Formula & Case & Functional & Remark & Result \\
\hline
loss of one F atom from adsorbed MoF6 to the Mo(110) surface, leaving MoF5* and F*, at a hydrogen precoverage of 10.7 atoms per nm² & slab cell with a surface area of 1.12 nm² & optB88-vdW//rev-vdW-DF2 & the same calculation in rev-vdW-DF2 missed its lab check on clean surfaces' barriers; a bond is so stretched that an adsorbate may be little more than its pieces; an adsorbed state may be short-lived; a ligand has nearly left the adsorbed molecule; the barrier may be too low, as DFT didn't follow the whole path; no saddle was found on the path & proposed-path barrier height above the adsorbed initial state 0.02 eV \\
the reaction WO(CH3)Cl3* → WOCl3* + CH3* on W(110) & - & RPBE//rev-vdW-DF2 & no saddle, as the path falls straight to the products; further bonds break past the saddle & proposed-path barrier height above the adsorbed initial state 0.10 eV \\
reaction Ru(cyclo[C(C(CH3)2)CHCHC(CH3)CHCH])(chd)* → Ru(chd)* + cyclo[C(C(CH3)2)CHCHC(CH3)CHCH]* on Ru(0001) & chd: 1,3-cyclohexadiene & optB88-vdW//rev-vdW-DF2 & the same calculation in rev-vdW-DF2 missed its lab check; a bond is so stretched that an adsorbate may be little more than its pieces; the path may not begin at the reactant's pose; no saddle was found on the path & proposed-path barrier height above the adsorbed initial state 0.00 eV \\
reaction Mo(CH3NCH2)(N(CH3)2)3* → Mo(N(CH3)2)3* + CH3NCH2* on Si-terminated hexagonal MoSi2(10-11) & - & rev-vdW-DF2 & this method missed its lab check; no saddle, as the path falls straight to the products & proposed-path barrier height above the adsorbed initial state 0.09 eV \\
reaction Mo((CH3)3CN)(N(CH3)2)* → Mo(N(CH3)2)* + (CH3)3CN* on Si-terminated Mo5Si3(110) & - & rev-vdW-DF2 & this method missed its lab check; a ligand is bound by another atom than usual; no saddle was found on the path & proposed-path barrier height above the adsorbed initial state 0.42 eV \\
SiBrCl* decomposition to SiCl* + Br* on the Si termination of C49-TiSi2(021) in the a < c < b cell setting & - & r2SCAN+rVV10//rev-vdW-DF2 & the same calculation in rev-vdW-DF2 missed its lab check; the surface itself rearranges; no saddle, as the path falls straight to the products & proposed-path barrier height above the adsorbed initial state 0.14 eV \\
surface reaction Al(CH3CH(CH2)CH3)2Br(ads) → Al(CH3CH(CH2)CH3)Br(ads) + CH3CH(CH2)CH3(ads) on Al3Ti(110) with Al termination & - & r2SCAN+rVV10//rev-vdW-DF2 & the same calculation in rev-vdW-DF2 missed its lab check; no saddle, as the path falls straight to the products; the top lies below the separated reactants or products & proposed-path barrier height above the adsorbed initial state -0.05 eV; barrier along the proposed path, relative to the gas-phase reactant -1.59 eV \\
elementary step Ti(HI)NI3* → TiNI3* + HI* on TiN(100) with mixed N/Ti termination & - & optB88-vdW//rev-vdW-DF2 & the same calculation in rev-vdW-DF2 missed its lab check; no saddle was found on the path & proposed-path barrier height above the adsorbed initial state 0.13 eV \\
dissociation of TaF5* into TaF4* and F* on N-terminated ε-TaN(10-11) & - & rev-vdW-DF2 & this method missed its lab check; no saddle was found on the path & proposed-path barrier height above the adsorbed initial state 0.11 eV; barrier along the proposed path, relative to the gas-phase reactant -3.23 eV \\
the reaction Co(tmeda)* → Co* + tmeda* on Al/Co-terminated CoAl(110) & tmeda: tetramethylethylenediamine & optB88-vdW//rev-vdW-DF2 & the same calculation in rev-vdW-DF2 missed its lab check; the program warned about an electronic state; no saddle was found on the path & proposed-path barrier height above the adsorbed initial state 1.45 eV \\
elementary step *HI → *H + *I on Co(0001) & - & optB88-vdW//rev-vdW-DF2 & the same calculation in rev-vdW-DF2 missed its lab check; no saddle was found on the path & proposed-path barrier height above the adsorbed initial state 0.01 eV; barrier along the proposed path, relative to the gas-phase reactant -0.56 eV \\
H transfer to the surface, BHOC(CH3)(CHC(CH3)(O))* → BOC(CH3)(CHC(CH3)(O))* + H*, on Ir(111) & - & r2SCAN+rVV10//rev-vdW-DF2 & the same calculation in rev-vdW-DF2 missed its lab check; no saddle, as the path falls straight to the products & proposed-path barrier height above the adsorbed initial state 0.05 eV \\
the reaction AlCpI* → Al(Cp)* + I* on Al/Ni-terminated NiAl(110) & - & RPBE//rev-vdW-DF2 & no saddle was found on the path & proposed-path barrier height above the adsorbed initial state 0.00 eV \\
*SiHN(C(CH3)(NCH3))(CH3) → *SiN(C(CH3)(NCH3))(CH3) + *H over Rh(111) & - & RPBE//rev-vdW-DF2 & no saddle, as the path falls straight to the products; the top lies below the separated reactants or products & proposed-path barrier height above the adsorbed initial state -0.27 eV \\
reaction Ru(CH3NC(CH3)NCH2)(Me-amd)* → Ru(Me-amd)* + CH3NC(CH3)NCH2* on Ru/Si-terminated CsCl-type RuSi(110) & Me-amd: N,N'-dimethylacetamidinate & rev-vdW-DF2 & this method missed its lab check; no saddle, and the path may rise further & proposed-path barrier height above the adsorbed initial state 0.94 eV \\
*CoH(PF3)4 → *Co(PF3)4 + *H on the Co/Si-terminated CoSi(100) facet & - & rev-vdW-DF2 & this method missed its lab check; no saddle was found on the path & proposed-path barrier height above the adsorbed initial state 0.28 eV; barrier along the proposed path, relative to the gas-phase reactant -0.44 eV \\
*Al(CH3)2Cl → *Al(CH3)2 + *Cl on the Al/Sc-terminated Al3Sc(111) facet & - & r2SCAN+rVV10//rev-vdW-DF2 & the same calculation in rev-vdW-DF2 missed its lab check; no saddle, as the path falls straight to the products & proposed-path barrier height above the adsorbed initial state 0.10 eV; barrier along the proposed path, relative to the gas-phase reactant -1.40 eV \\
the reaction SiH2Cl2* → SiH2Cl* + Cl* on Sc/Si-terminated ScSi(010) (axes c < a < b) & - & optB88-vdW//rev-vdW-DF2 & the same calculation in rev-vdW-DF2 missed its lab check; it probably has a faster way to split; no saddle was found on the path & proposed-path barrier height above the adsorbed initial state 0.00 eV; barrier along the proposed path, relative to the gas-phase reactant -2.46 eV \\
the reaction Al(CH3CH(CH2)CH3)2Cl* → Al(CH3CH(CH2)CH3)Cl* + CH3CH(CH2)CH3* on Al-terminated γ-TiAl(110) & - & rev-vdW-DF2 & this method missed its lab check; no saddle, as the path falls straight to the products; the top lies below the separated reactants or products & proposed-path barrier height above the adsorbed initial state -0.09 eV; barrier along the proposed path, relative to the gas-phase reactant -1.62 eV \\
the reaction MoH2(Cp)* → MoH2* + (Cp)* on Mo/N-terminated β-Mo2N(001) & - & rev-vdW-DF2 & this method missed its lab check; no saddle, and the path may rise further & proposed-path barrier height above the adsorbed initial state 1.37 eV \\
decomposition SiH3F* → SiH2F* + H* over MnP-structured RhSi (011), Si termination, axes b < a < c & - & optB88-vdW//rev-vdW-DF2 & the same calculation in rev-vdW-DF2 missed its lab check; no saddle was found on the path & proposed-path barrier height above the adsorbed initial state 0.21 eV; barrier along the proposed path, relative to the gas-phase reactant -0.37 eV \\
reaction Ni(acac)2* → Ni(acac)* + acac* on Si-terminated NiSi2(111) & acac: acetylacetonate & RPBE//rev-vdW-DF2 & no saddle, and the path may rise further; the reactant is unbound in this method, so this means little & proposed-path barrier height above the adsorbed initial state 0.58 eV \\
surface dissociation step C2H2(ad) → 2 CH(ad) on platinum(111) & - & RPBE//rev-vdW-DF2 & no saddle, as the path falls straight to the products & proposed-path barrier height above the adsorbed initial state 0.95 eV; barrier along the proposed path, relative to the gas-phase reactant -0.96 eV \\
decomposition of surface-bound Si3H8 to surface-bound SiH3SiH2 and SiH3 on silicon-terminated NbSi2(10-12) & - & optB88-vdW//rev-vdW-DF2 & the same calculation in rev-vdW-DF2 missed its lab check; it probably has a faster way to split; no saddle was found on the path & proposed-path barrier height above the adsorbed initial state 0.00 eV; barrier along the proposed path, relative to the gas-phase reactant -1.12 eV \\